Calculated properties

bixbyite indium oxide (space group Ia3̄), Be dopant on an In site, C2-symmetric In site, charge +3, Be relaxed off the site, no free-carrier scattering, 1e20 defects/cm³
functional: PBEsol (partly with r²SCAN force constants) + T-matrix and Boltzmann transport
remark: the same calculation in r2SCAN missed its lab check on dopants that give free carriers
LTC at 300 K with the defect modelled solely by its mass difference ΔM: 12.2 W m-1 K-1

O vacancy with added OH near the interface of SiO2 on Si0.75Ge0.25(001) strained to Si, 0.3 Å into the Si0.75Ge0.25 from interface 1
functional: HISS
remark: one site in one model; shallow levels aren't counted; a lower structure may be missing
thermodynamically stable charge state for all Fermi levels in the Si₀.₇₅Ge₀.₂₅ gap: 1 e

diamond cubic silicon, substitutional Pt dopant adjacent to a substitutional In dopant, charge 0, spin 1/2, about Cs symmetry, nucleus: Si with 4 Si at 2.34 to 2.36 Å, 6.13 Å from the atom with the most spin, mean of 2 alike
functional: r²SCAN on HSE06 geometries
atomic spin population (Voronoi partitioning): 0.036 electrons

a 4-atom Mg cluster on α-cristobalite SiO2(101) with 2.4 OSiMe3 and 2.4 OH per nm², lowest flat-lying form
functional: r²SCAN+rVV10
remark: the flat form isn't level
shortest Mg-Mg internuclear distance in the cluster: 3.05 Å
shortest interatomic distance to H in the surface: 3.18 Å
sum of the Bader charges of the cluster atoms: 0.16 e
ms of the cluster (Hirshfeld, net): 0.0 μ_B
adhesion energy of the cluster to the support, without cluster relaxation energy (positive = attractive): 0.36 eV

wurtzite zinc oxide (space group P6₃mc), Sr dopant on a Zn site, neutral
functional: r2SCAN
off-centre shift of strontium relative to the lattice site: 0.03 Å

non-crystalline In-Ga oxide of metal composition In:Ga = 1:5, O atom (neighbours Ga at 1.87 Å (which has 4 O), Ga at 1.88 Å (4 O), Ga at 1.97 Å (4 O); 1.99 Å from the defect) at an O vacancy (charge +2; the missing O was bonded to 1 In and 2 Ga; nearest metals Ga at 2.1 Å, Ga at 2.3 Å, In at 2.4 Å, Ga at 3.1 Å and Ga at 3.2 Å), 1 eV broadening, energy scale calibrated to ZnO's measured peak
functional: r²SCAN with half a core hole
remark: not checked against measurements; a learned potential made the glass; includes a lasting rearrangement of the glass
X-ray absorption cross-section σ at O K-edge peak 1 of 2: 1.46 Mb
O K-edge absorption cross section at the 2nd of 2 peaks: 0.95 Mb

4H-SiC (space group P63mc), O on C's site next to Sc on Si's site, 4H polytype, charge 0, spin 1/2, on the hexagonal site of C and the quasi-cubic site of Si, about C1 symmetry, nucleus: C with 4 Si at 1.86 to 1.89 Å, 1.86 Å from the atom with the most spin, the higher in isotropic coupling's size of 2 such
functional: HSE06
principal ¹³C hyperfine coupling constant of smallest magnitude: 18.1 MHz
intermediate-magnitude principal value of the ¹³C hyperfine tensor: 18.2 MHz
largest-magnitude principal value of the ¹³C hyperfine tensor: 34.2 MHz
core contribution to A_iso(¹³C): -4.33 MHz

corundum (alumina), Ni interstitial defect, net spin 0 μB at charge 0 and 1 μB at charge -1
functional: HSE06
remark: one charge is never the lowest (negative U)
mass-weighted lattice relaxation ΔQ between the 0 and -1 charge states: 3.27 amu^½ Å
maximum displacement of any atom between the q = 0 and q = -1 geometries: 0.50 Å

short-circuited W(110)/Pca2_1-HfO₂(001)/W(110) heterostructure, 8 cation planes thick, bcc W strained to fit the film, abrupt single-domain model, polarization counted from cubic fluorite, with 1/2 O removed and 1/2 N added for each outermost cation at its top interface, polarized toward the top interface, at the interface that the polarization points toward
functional: r²SCAN+rVV10
remark: not checked against measurements; the film reconstructed here
Hf(film)–W(electrode) contacts per unit interface area: 30.6 per nm²
shortest contact distance between film Hf and electrode W atoms: 2.77 Å
mean contact distance between the film's hafnium and the electrode's tungsten atoms: 3.22 Å

the reaction CHCHCHCHCO* + O* → CCHCHCHCO* + OH* on Pt(111)
functional: r²SCAN+rVV10//rev-vdW-DF2
remark: the same calculation in rev-vdW-DF2 missed its lab check
activation barrier from reactants adsorbed at infinite separation: 1.59 eV

monoclinic zirconia, Ti dopant on a Zr site adjacent to a Si dopant on a Zr site, charge -1, spin 1/2, about C1 symmetry, nucleus: Zr with 7 O at 2.07 to 2.25 Å, 3.37 Å from the atom with the most spin
functional: DD-PBE0 on HSE06 geometries
remark: not checked against measurements
CQ(⁹¹Zr): -25.5 MHz

surface reaction SiH₃CH₃* → CH₃* + SiH₃* on CoSi(100) (Co/Si termination) precovered with 0.6 iPr-dad/nm², 1.56 nm² cell, iPr-dad: 1,4-diisopropyl-1,4-diazabutadiene
functional: optB88-vdW//rev-vdW-DF2
remark: the same calculation in rev-vdW-DF2 missed its lab check on clean surfaces' barriers; the barrier may be too high, as the path starts above the reactants' lowest state; the clean surface was searched harder than the layer; the clean surface's value is doubtful; the clean surface's cell may differ in width
transition-state destabilisation relative to the clean surface, both energies referenced to the gas (positive = less stable): 0.18 eV

non-crystalline In-Zn oxide of metal composition In:Zn = 1:1, O atom (bonded to 3 In and 1 Zn; 3.56 Å from the defect) at an O vacancy with one H 2.0 Å away (charge -1; as H on metal; the missing O was bonded to 3 In and 1 Zn; the metals nearest to the vacant site are Zn at 1.5 Å, In at 2.0 Å, In at 2.3 Å, In at 2.8 Å and In at 3.0 Å)
functional: HSE06 on r²SCAN geometries
remark: such values missed their lab check; a learned potential made the glass; it may ionize in a larger cell; metals trap two of the electrons, and in HSE06 such forms are almost never as stable as charge +1; the sign means little, as η is near 1
¹⁷O quadrupole coupling C_Q (eQV_zz/h): 1.60 MHz

Ca,Nb co-doped antipolar orthorhombic Pbca ZrO₂ with 3.12% Ca and 6.25% Nb on the cation sites, stress-free, one quasi-random Zr29Nb2CaO64 cell
functional: r2SCAN
remark: not checked against measurements
energy relative to the polar orthorhombic Pca2_1 phase: -9.9 meV per formula unit

clean GaAs(110), strained by +3.0% in its plane, reaction PH3(g) → PH2* + H* (dissociative adsorption; PH2 goes to the Ga atom and H to the As atom) at two bonded surface atoms (bare Ga and bare As), 1.44 nm² cell
functional: rev-vdW-DF2//r²SCAN+rVV10
remark: not checked against measurements
binding energy before reaction (negative if bound): -0.66 eV
E_rxn (product vs. separated reactants): -0.48 eV

vacancy on the Si site near the SiO₂-on-4H-SiC(11̄00) interface, 2.8 Å into the 4H-SiC from interface 1, at a site bonded to 4 C
functional: HSE06
remark: one site in one model; one charge is only metastable; this method missed its lab check
Franck–Condon level for -3 → -4 above the valence band top of 4H-SiC: 3.96 eV
reorganization energy in the final charge state, q = -3 → -4: 0.44 eV
Franck–Condon level for -4 → -3 above the valence band top of 4H-SiC: 3.09 eV
reorganization energy in the final charge state, q = -4 → -3: 0.42 eV
1D configuration coordinate offset ΔQ, charge states -3/-4: 0.9 amu^½ Å

glassy Ga₂O₃, O atom (bonded to 3 Ga; 2.92 Å from the defect) at interstitial H (charge -1; as a hydroxyl; nearest metals Ga at 2.4 Å, Ga at 2.6 Å, Ga at 2.8 Å, Ga at 2.8 Å and Ga at 2.9 Å)
functional: r2SCAN
remark: not checked against measurements; a learned potential made the glass; metals trap two of the electrons; without the cell's charged background, about 0.2 eV higher per unit of positive charge; with the core hole its sign may differ
initial-state O 1s core-level binding energy shift relative to the O average in the defect-free film: -0.16 eV
initial-state O 1s core-level binding energy shift relative to the same atom in the defect-free structure: 0.20 eV

surface reaction CH₃CHCHC_ads → CH₂CHCHC_ads + H_ads on single-crystal Rh(100)
functional: harmonic transition-state theory on RPBE//rev-vdW-DF2
200 °C forward rate constant, log10(k/s⁻¹): 5.0
300 °C forward rate constant, log10(k/s⁻¹): 6.3
400 °C forward rate constant, log10(k/s⁻¹): 7.2
base-10 logarithm of the per-site reverse rate constant in s⁻¹ at 300 °C and unit coverages: 7.1

reactant complex of the gas-phase oxidative addition TaHCp2 + N2H4 → TaH(NH2)2Cp2, triplet
functional: ωB97M-V//ωB97X-D3(BJ)
remark: not checked against measurements; strong spin-orbit coupling is left out
enthalpy relative to the separated reactants at 298 K: -19.8 kJ mol⁻¹

the gas-phase oxidative addition Rh(Me-amd)(CO) + GeH4 → RhH(Me-amd)(GeH3)(CO), Me-amd: N,N'-dimethylacetamidinate
functional: ωB97X-D3(BJ)
q(Rh) (Hirshfeld, reactant 1): 0.21 e
d(Ge–H) of the reacting bond in the second reactant: 1.53 Å
Ge-H Mayer BO (reacting bond, reactant 2): 0.96
germanium partial charge in reactant 2 (Hirshfeld scheme): 0.24 e

perovskite CaTiO3 with 2 K for Ca and 2 Ta for Ti in 8 formula units, one quasi-random cell, stress-free, space group Cc, pseudocubic axes a ≤ b ≤ c
functional: PBEsol
remark: not checked against measurements; the perovskite cell's tilts and polarity may come from its cation order
maximum absolute deviation of the lattice angles α, β, γ from 90°: 0.1 degrees

perovskite BaTiO3 with 3 La for Ba and 3 Al for Ti in 8 formula units, one quasi-random cell, stress-free, space group Cm, pseudocubic axes a ≤ b ≤ c, single domain at 0 K and fixed strain
functional: PBEsol
remark: the same calculation in r2SCAN+rVV10 missed its lab check; the cell is polar, so this may be a frozen ferroelectric's response
c-axis relative permittivity between −1 and +1 MV/cm: 139
induced polarization at 1 MV/cm in the stiffer direction along the c axis: 11.21 μC/cm²
stored energy density U for a 1 MV/cm field in the less polarizable sense of the c axis: 4.23 J/cm³
induced dipole moment per unit volume at 1 MV/cm along +c or −c, whichever is dielectrically softer: 13.28 μC/cm²
Wst at 1 MV/cm (field along the softer of ±c): 4.75 J/cm³

F-terminated Ge(110) (one F per surface Ge atom), etch step (*Ge)(*GeF)2GeF + HF(g) → (*GeF)2GeF2 + *GeH (HF breaking the Ge-Ge back bond), 1.36 nm² cell
functional: HSE06-D3(BJ)//r²SCAN+rVV10
remark: its k-points omit Γ, so the gap may be too wide
theoretical Eg of the thin slab before reaction, surface states included: 2.43 eV
slab HOMO energy vs. vacuum before the reaction step: -7.88 eV
vacuum-referenced lowest unoccupied eigenvalue of the slab prior to the step: -5.45 eV
theoretical transition-state bandgap of the thin slab with surface states: 2.02 eV
theoretical electronic gap of the thin slab model with surface-bound products, counting surface states: 2.41 eV

Si(110)/SiO₂/HfO₂ stack, Hf atom (bonded to 5 O at 1.97 to 2.22 Å; 2.3 Å from the defect's centre; 1.4 Å into the amorphous HfO2 from the SiO2/HfO2 interface nearest the channel's upper face) at an O vacancy (charge 0; 0.6 Å into the amorphous SiO2 from the SiO2/HfO2 interface nearest the channel's upper face) in a stack
functional: HSE06
remark: one small model of the interface
Hf IAO charge (ground state): 1.43 e

Sr-doped tetragonal (P42/nmc) ZrO₂ with Sr on 6.25% of cation sites and compensating vacancies on 3.12% of O sites, clamped to the polar phase's (111) plane at -2% biaxial strain, in its own lowest orientation, one quasi-random Zr30Sr2O62 cell
functional: r²SCAN+rVV10
remark: this method missed its lab check
relative energy with respect to the ferroelectric Pca2_1 film: -29.7 meV per formula unit

interstitial O near the a-Al₂O₃/a-In₃GaZn₂O₈ interface, 5.6 Å into the amorphous Al2O3 from interface 1, bonded to 1 Al + 1 O at charge 0, bonded to 3 Al at charge -2
functional: r2SCAN
remark: one site in one model; the same calculation in HSE06 missed its lab check
(0/-2) charge transition level above the VBM of amorphous In₃GaZn₂O₈: 1.04 eV

monoclinic (P21/c) Hf0.75Zr0.25O2 with Gd on 12.5% of the cation sites and compensating vacancies on 3.12% of the O sites, stress-free, one quasi-random Hf21Zr7Gd4O62 cell
functional: r²SCAN+rVV10
Bader charge of Gd (average): 2.20 e
Bader charge of Hf (average): 2.72 e
Bader charge of Zr (average): 2.67 e
Bader charge of O (average): -1.36 e

interstitial H near the interfaces of the Si(001)/SiO₂/ZrO₂ stack, 0.7 Å into the amorphous SiO2 from interface 1, the upper (001) face of Si against SiO2, bonded to 2 Si at charge +1, bonded to 1 Zr at charge -1, Fermi level at the VBM of Si, against H2 molecules
functional: HISS
remark: one site in one model; its rebonding leaves an atom further out short of a bond; not checked against measurements
formation energy (q = 0): 1.23 eV

initially clean Cu(111) surface with Cl at a coverage of 6.1 × 10¹⁴ cm⁻², recoil ejection of CuCl from the surface, kick along the outward normal to the group CuCl as a whole with ligands that it shared with its neighbours, which has 9 Cu-Cu and 2 Cl-Cu bonds to the surface and whose Cu lies 1.86 Å below the highest atom, 0.66 nm² cell at 0 K, one trajectory after a recoil of 6.766 eV
functional: r²SCAN molecular dynamics
normal kinetic energy of CuCl at 15.18 fs: 6.16 eV
normal kinetic energy of CuCl at 30.37 fs: 5.30 eV
normal kinetic energy of CuCl at 45.85 fs: 4.57 eV
normal kinetic energy of CuCl at 62.72 fs: 3.90 eV
normal kinetic energy of CuCl at 81.31 fs: 3.34 eV
normal kinetic energy of CuCl at 103.49 fs: 2.86 eV

heavily doped InSb (F-43m) with 3.12% substitution of Sb by Sn ([Sn] = 4.5×10²⁰ cm⁻³), periodic array of neutral dopants, at the undoped r2SCAN+rVV10 lattice, no spin-orbit coupling
functional: LAK on r²SCAN geometries
remark: not checked against measurements
VBM position above EF in the charged, jellium-compensated undoped cell with the same hole count: 0.198 eV

normal spinel magnesium aluminate, Pb dopant on an Al site
functional: r²SCAN with HSE06 band edges
remark: a charge may not be stable; this method missed its lab check on levels
ZPL energy for hole capture by the 0 charge state: 3.97 eV
relaxation energy E_rel (hole capture, initial charge 0): 1.42 eV
average phonon energy for hole capture in charge state 0: 68 meV
lower limit of the Huang-Rhys parameter for hole capture at q = 0: 20.8
classical barrier for nonradiative hole capture in charge state 0: 1.15 eV
PL band width W(300 K) for hole capture by the 0 state: 0.79 eV

bare W(100), one impact of a neutral 25 eV He atom, incident along the normal, on a line that passes 1.45 Å from W at the top and 1.35 Å from W 1.5 Å below the top, slab at 0 K, depths below the host's highest atom, negative above it
functional: r²SCAN molecular dynamics
remark: the total energy wasn't well conserved; one trajectory, not a mean
PE gain (t = 12.1 fs): 6.64 eV
PE gain (t = 14.4 fs): 8.52 eV
PE gain (t = 25.6 fs): 19.35 eV
PE gain (t = 56.6 fs): 12.57 eV
PE gain (t = 134.8 fs): 12.86 eV
PE gain (t = 258.9 fs): 13.36 eV